First-principles data

When an ordered monolayer of the phosphonic acid C18H39O3P (R-PO(OH)2 → RPO3H* + ½ H2, R = octadecyl) on clean Ni(111) (3.21 × 10¹⁴ molecules/cm², 1 per cell) is calculated with optB88-vdW on rev-vdW-DF2 geometries (remark: this kind of calculation missed its lab check; such changes were mostly too negative; noisy by about 0.05 eV), the change in work function on coating is -0.93 eV.
We ran rev-vdW-DF2 on an ordered monolayer of the phosphonic acid C11H26NO3P (R-PO(OH)2 → RPO3H* + ½ H2, R = 11-aminoundecyl) on clean Ta(110) (5.21 × 10¹⁴ molecules/cm², 2 per cell) (remark: this kind of calculation missed its lab check; such changes were mostly too negative) and found that its change in work function on coating is -3.08 eV.